DFT results

InGaZnO₄ in the amorphous state, O atom (bonded to 2 In, 1 Ga and 1 Zn at 1.87 to 2.35 Å), melt-quench model no. 7, without defects
functional: LAK on r2SCAN geometries
remark: such values missed their lab check; a learned potential made the glass
quadrupole coupling C_Q of ¹⁷O: -2.22 MHz